TaSnSe4 [P-3m1], neutral F interstitial, 24-atom cell
functional: r2SCAN+D3(BJ)
maximum host-atom displacement: 0.474 Å

hexagonal RbSn₂AsBr₂ [#187], neutral interstitial Sn (Snᵢ), supercell size: 24 atoms
functional: GGA-PBEsol
maximum host-atom displacement: 1.942 Å

orthorhombic RuB₂ [#59], neutral interstitial C (Cᵢ), supercell size: 24 atoms
functional: r²SCAN
maximum host-atom displacement: 0.307 Å

SnSi2Ge3 [P3m1], neutral Li interstitial, 24-atom cell
functional: GGA-PBEsol
maximum host-atom displacement: 0.078 Å

monoclinic MgZn₅O₆ [#8], neutral interstitial Cu (Cuᵢ), supercell size: 36 atoms
functional: GGA-PBEsol
maximum host-atom displacement: 1.072 Å

trigonal CaZn₂AsBi [#156], neutral interstitial Bi (Biᵢ), supercell size: 30 atoms
functional: GGA-PBE
maximum host-atom displacement: 3.480 Å

face-centered cubic Ti, neutral interstitial N (Nᵢ), supercell size: 27 atoms
functional: GGA-PBEsol
maximum host-atom displacement: 0.046 Å

ilmenite-type LiTaO₃, neutral interstitial Ta (Taᵢ), supercell size: 40 atoms
functional: GGA-PBEsol
maximum host-atom displacement: 2.002 Å

orthorhombic BC₂As [#25], neutral C antisite on the B site (C_B), 32-atom supercell at +1% (100) epitaxial strain
functional: GGA-PBEsol
maximum host-atom displacement: 0.064 Å

trigonal HfZrCN [#156], neutral interstitial H (Hᵢ), supercell size: 36 atoms
functional: GGA-PBEsol
maximum host-atom displacement: 0.046 Å

cubic BaF2 [Fm-3m], neutral Li interstitial, 24-atom cell
functional: GGA-PBE
maximum host-atom displacement: 0.716 Å

Mg3CdZn2O6 [P3m1], neutral H interstitial, 36-atom cell
functional: GGA-PBE
maximum host-atom displacement: 0.392 Å

monoclinic WB [#15], neutral interstitial B (Bᵢ), supercell size: 32 atoms
functional: LDA
maximum host-atom displacement: 0.900 Å

KInP2S7 [C2], neutral S vacancy (site 2 of 4), 33-atom cell
functional: GGA-PBE
maximum host-atom displacement: 0.907 Å

MgO, neutral interstitial O (Oᵢ), supercell size: 54 atoms
functional: LDA
maximum host-atom displacement: 0.691 Å

monoclinic ScIn₂AlO₆ [#8], neutral interstitial In (Inᵢ), supercell size: 30 atoms
functional: GGA-PBE
maximum host-atom displacement: 0.920 Å